| formula | space group | system | theory | remark | result |
|---|---|---|---|---|---|
| Co/Si-terminated CoSi(100) with adsorbed CH2NH | - | - | optB88-vdW//rev-vdW-DF2 | the same calculation in rev-vdW-DF2 missed its lab check | surface binding energy of the adsorbate, Eb (negative if bound) -1.91 eV; formation energy referenced to gas-phase CH4, NH3 and H2 0.43 eV |
| MoF5 on Mo(110) | - | - | RPBE//rev-vdW-DF2 | the same calculation in rev-vdW-DF2 missed its lab check; some starts fell apart, so it may be short-lived | surface binding energy of the adsorbate, Eb (negative if bound) -2.62 eV; energy of formation from Mo(s), HF(g) and H2(g) -3.29 eV |
| InGaZnO4 | #10 | aluminum-oxygen pair (Al_Zn–O_i), Ga/Zn row ordering, q = -1, O site with 2 Ga neighbors at 1.89–1.90 Å and 2 Zn neighbors at 1.99–2.34 Å | r2SCAN | - | q_Bader(O) for one atom 5.7 Å from the defect center -1.32 e |
| an isolated pair of neutral C and Te atoms | - | lowest electronic state found, relative to the separate atoms | scalar-relativistic PBE0 | not checked against measurements | interaction energy at a separation of 1.6 Å -2.635 eV; interaction energy at a separation of 1.8 Å -4.586 eV |
| substitutional iridium on an tantalum site in a-Ta75Si25 | - | avg. over sites | RPBE on r²SCAN geometries | not checked against measurements; a learned potential made the glass; sites were chosen for an easy hop of the host's atom | impurity–vacancy binding energy with a neighboring V_Ta (positive values mean attraction) 0.05 eV; Em into a neighbouring V_Ta 1.20 eV; vacancy-hop activation energy relative to Ta self-diffusion (migration barrier difference minus binding energy) 0.69 eV |
| wurtzite Al0.67Sc0.33N with Ga on 8.33% of the cation sites | - | (0001) film at -3% biaxial strain, one quasi-random Al28Sc16Ga4N48 cell | LDA | not checked against measurements | piezoelectrically stiffened longitudinal sound velocity along the c axis 8.97 km s⁻¹ |
| gas-phase ligand exchange between MoBr4 and AlCl3 to form MoBr3Cl and AlBrCl2 | - | - | PBE0-D3(BJ)//ωB97X-D3(BJ) | not checked against measurements | heat of reaction ΔH at 298 K 8.2 kJ/mol |
| α-quartz SiO2 | - | mercury at the silicon position (HgSi), most stable geometry for each charge state | r2SCAN | not checked against measurements | min eig(Pij), elastic dipole tensor, q = -2, EF − E_VBM = 0 (positive for expansion) 1.2 eV; P2 (principal elastic dipole components ordered P1 ≤ P2 ≤ P3, positive = expansive), q = -2, EF = E_VBM 4.7 eV; maximum eigenvalue of the elastic dipole tensor Pij for q = -2 and EF = E_VBM (positive = expansive) 10.3 eV |
| α-Al2O3(1-102) after hydroxylation, with 4.1 OH/nm² in terminal and 4.1 OH/nm² in bridging positions | - | surface O atom (bonded to 3 Al; 1.4 Å below the surface's top heavy atom; one of 5 alike) | r²SCAN on r²SCAN+rVV10 geometries | - | Bader atomic charge q(O) in the electronic ground state -1.65 e; final-state Bader charge of O, including the core-hole charge -0.92 e |
| clean W(110) | - | reaction [S]* + HfCp(OMe)3 → OMe* + [S]Hf(C5H5)(OMe)2 (HfCp(OMe)3 = (cyclopentadienyl)trimethoxohafnium) at a full inhibitor layer of butanethiol (bound by BuSH → C4H9* + S* + ½ H2; 2.7 per nm²), supercell area of 1.48 nm² | r²SCAN+rVV10 | not checked against measurements | reaction energy from the separated reactants to the separated products 4.41 eV |
| GaN | - | hydrogen at an interstitial site (H_i), charge 0, spin 1/2, about C3v symmetry, nucleus: Ga with 4 N at 1.95 Å, 3.97 Å from the atom with the most spin, mean of 3 alike | HSE06 | this charge is never the stable one | ⁶⁹Ga quadrupole coupling constant 1.72 MHz; quadrupolar asymmetry parameter ηQ 0.52; spin density integrated over the atom's Voronoi cell 0.002 electrons; l = 1 component of the spin population in the atom's PAW sphere 0.001 electrons; integrated d spin density inside the atomic PAW sphere 0.001 electrons |
| polar orthorhombic (Pca21) Hf0.5Zr0.5O2 with Bi on 12.5% of the cation sites and compensating vacancies on 3.12% of the O sites | - | 0 GPa, Hf14Zr14Bi4O62 quasirandom supercell, single configuration, single domain, 1-axis on the long axis, 3-axis on the polarization vector as defined from cubic fluorite | HSE06 | not checked against measurements | elastic constant C44 79 GPa; elastic constant C55 48 GPa; elastic constant C66 93 GPa |
| amorphous SiBCN with 8% H (modelled as Si28B24N54C8H10) | - | one CO2 molecule, at one cell's lowest site, centred 2.78 Å from the nearest atom of the undisturbed glass, closest contact O to H 2.20 Å | PBE0-D3(BJ) on r²SCAN+rVV10 geometries | not checked against measurements; the glass is a bond-switching model; for the intact gas, which may also react with the glass | insertion energy (from the gas phase, negative when bound) -0.50 eV |
| reaction RuHF(g) → RuH(g) + F(g) | - | - | ωB97M-V//ωB97X-D3(BJ) | not checked against measurements; a ground state's spin is unsure | bond dissociation energy (BDE) at 0 K 4.37 eV |
| diamond cubic Si | Fd-3m | Ga on Si's site, in its lowest form at each charge | r2SCAN | - | isotropic elastic dipole in charge state -1 with the Fermi level at the VBM (positive for lattice expansion) 1.6 eV |
| amorphous multicomponent oxide with In, Ga and Zn cations in a mole ratio of 2:2:1 | - | O atom (bonded to 3 In and 1 Zn; 2.89 Å from the defect) at interstitial H (charge +1; as a hydroxyl; nearest metals Zn at 2.5 Å, Zn at 2.7 Å, Ga at 2.8 Å, In at 2.8 Å and In at 2.9 Å) | r2SCAN | such values missed their lab check; a learned potential made the glass | oxygen-17 quadrupolar coupling C_Q 1.48 MHz; ηQ 0.65 |
| amorphous multicomponent oxide with In, Ga and Zn cations in a mole ratio of 5:1:3 | - | Ga atom (bonded to 4 O; 2.46 Å from the defect) at interstitial H (charge -1; as a hydroxyl; nearest metals Zn at 2.4 Å, Ga at 2.5 Å, In at 2.6 Å, In at 2.7 Å and In at 2.8 Å) | HSE06 on r²SCAN geometries | such values missed their lab check; a learned potential made the glass; metals trap two of the electrons, and in HSE06 such forms are almost never as stable as charge +1 | quadrupole interaction constant C_Q of the ⁷¹Ga nucleus 22.1 MHz |
| isolated neutral Sr–Cd diatomic system | - | best candidate found for the electronic ground state | scalar-relativistic r²SCAN | - | HOMO energy at 3.5 Å -3.39 eV |
| surface reaction NH3_ads + Cl_ads → NH2_ads + HCl_ads on Si-terminated CoSi2(111) | - | - | optB88-vdW//rev-vdW-DF2 | the same calculation in rev-vdW-DF2 missed its lab check; a lower minimum lies just before the saddle | barrier height from the separately adsorbed reactants 1.01 eV |
| amorphous multicomponent oxide with In, Ga and Zn cations in a mole ratio of 3:1:2 | - | Zn atom (neighbours O at 1.93, 1.98 and 2.01 Å; H at 1.68 Å; nearest metal In at 2.98 Å; 1.68 Å from the defect) at interstitial H (charge -1; as H on metal; nearest metals Zn at 1.7 Å, In at 1.9 Å, Ga at 2.4 Å, Zn at 3.2 Å and In at 3.3 Å) | HSE06 ΔSCF on r²SCAN geometries | not checked against measurements; a learned potential made the glass; usually not the lowest form at this charge; without the cell's charged background, about 0.2 eV higher per unit of positive charge | Zn 2p XPS binding energy shift vs. the mean over Zn atoms in the defect-free film -0.07 eV |
| reaction Ir(EtCp)(chd)(g) + 13 HCOOH(g) → Ir(s) + 26 CO(g) + 43/2 H2(g) | - | chd: 1,3-cyclohexadiene | rev-vdW-DF2 | this method missed its lab check, putting depositions too far uphill | reaction energy (electronic) 31.77 eV; reaction free energy at 200 °C with each gas at 1 bar 3.86 eV; reaction free energy at 300 °C with each gas at 1 bar -0.79 eV; reaction free energy at 400 °C with each gas at 1 bar -5.47 eV |
| bare Ru(0001) | - | reaction Ru(PhEt)(Et-chd) → Ru(PhEt)* + Et-chd* (Ru(PhEt)(Et-chd) = (1-ethyl-1,4-cyclohexadiene)(ethylbenzene)ruthenium) at a full inhibitor layer of butanal (bound by butanal → C4H7O* + ½ H2; 3.8 per nm²), less one molecule per cell,, 1.57 nm² cell | r²SCAN+rVV10 | not checked against measurements; from a constrained structure, not a true saddle; the inhibitors move aside, over an unknown barrier | energy of the transition state with respect to the separated reactants 0.96 eV; Ea from the adsorbed state 1.93 eV; ΔETS, inhibited minus uninhibited surface, each at its best site 3.07 eV |
| clean Cu(111) | - | ordered monolayer of the sulfonic acid C4H10O3S (R-SO3H → RSO3* + ½ H2, R = butyl), 3.64 molecules per square nanometre, with 1 in the computational cell | rev-vdW-DF2 | not checked against measurements | monolayer formation energy per molecule from the uncoated substrate and the vapor (negative values favorable) -1.15 eV; areal reaction energy ΔE/A (uncoated surface and gas as reference, ΔE < 0 favorable) -4.2 eV/nm²; work function of the unfunctionalized surface 5.07 eV |
| gas-phase reaction [Lu(OiPr)3]2 → 2 Lu(OiPr)3 | - | - | r²SCAN-D4//PBE0-D3(BJ) | not checked against measurements | enthalpy change of dissociation at 298 K 315.2 kJ/mol |
| clean Pt(111) | - | one impact of a neutral 6.8 eV Xe atom, incidence angle 45° from the surface normal, impact parameters 1.63 and 1.95 Å to two top-layer Pt atoms, slab at 0 K, at peak force on the projectile | r2SCAN | not checked against measurements; one trajectory, not a mean | potential energy referenced to the undisturbed surface and a distant projectile 2.69 eV |
| Al3Ti | I4/mmm | randomly placed Al atoms on Ti sites, D022 structure, 3.1 per 100 lattice sites, or 12% of the Ti sites | PBEsol | - | Fermi-level DOS per atom 0.44 states/(eV atom) |
| 4H-SiC (P63mc) with As on 2.78% of the Si sites (1.3×10²¹ cm⁻³) | - | periodic array of neutral dopants, site beside 4 C (quasi-cubic), at the undoped r2SCAN lattice, site symmetry 3m | r2SCAN | not checked against measurements; another form is close in energy, and other methods may prefer it | spin-orbit correction to the Fermi energy measured from the conduction band minimum of the undoped host with rigid bands at the same electron density 0.000 eV |
| peroxide O-O dimer (self-trapped holes, defect charge +2) in amorphous In-Ga-O (1:1 In:Ga) | - | on atoms within a few Å of an O site at the VBM, initially bonded to Ga (1.88 Å), In (2.06 Å) and In (2.08 Å) | DD-PBE0 | a learned potential made the glass; not checked against measurements, and a related check on crystals missed; one site in one model | (2+/0) level's depth below the conduction band minimum 2.11 eV; (2+/0) level relative to the valence band maximum 1.40 eV |
| Pt(111)/wz-Al0.67Sc0.33N(0001)/Pt(111) heterostructure under short-circuit conditions | - | 8 cation planes thick, ordered alloy with zigzag chains of the rarer cation, fcc Pt strained to fit the film, abrupt single-domain model, with 1/3 N added for each outermost cation at its top interface, polarized toward the top interface, planes counted from the interface that the polarization points away from | r²SCAN+rVV10 | not checked against measurements | out-of-plane polar off-centering of cations relative to anions in cation plane 7 0.50 angstrom; out-of-plane polar off-centering of cations relative to anions in cation plane 8 0.55 angstrom |
| hexagonal GaN (P63mc) with Cd substituting for 6.25% of the Ga atoms (2.7×10²¹ cm⁻³) | - | periodically doped with neutral impurities, r2SCAN cell parameters from before doping, excluding SOC | LAK on r²SCAN geometries | not checked against measurements; its carriers are neither clearly free nor bound; the valence band edge is ill-defined | calculated minority-spin in-gap impurity band centroid above the valence band edge 0.37 eV; calculated onset of the impurity band in the gap (minority spin, VBM set to zero) -0.01 eV; calculated E_top − E_VBM of the minority-spin in-gap impurity band 0.64 eV; minority-spin in-gap impurity band filling 18 %; Cd character of the minority-spin in-gap impurity band 16 %; fraction of the minority-spin in-gap impurity band localized on the nearest neighbors of Cd 64 % |
| polar orthorhombic (Pca21) Hf0.5Zr0.5O2 with Sc on 6.25% of the cation sites and compensating vacancies on 1.56% of the O sites | - | in-plane lattice fixed to the polar phase's (001) plane at -3% biaxial strain, most stable orientation of this phase, one Hf15Zr15Sc2O63 special quasirandom structure | r2SCAN | not checked against measurements | shortest pseudocubic lattice parameter 4.899 angstrom; intermediate pseudocubic lattice parameter 5.099 angstrom; largest pseudocubic lattice parameter 5.317 angstrom |
| gaseous [BaH2]2 | - | - | PBE0-D3(BJ) | - | permanent electric dipole moment 0.01 D; orbital energy of the HOMO -4.78 eV; calculated HOMO-LUMO energy gap 3.97 eV; ZPE 52.2 kJ/mol; S°_298 299 J/(mol K); harmonic wavenumber of the most intense infrared absorption 869 cm-1 |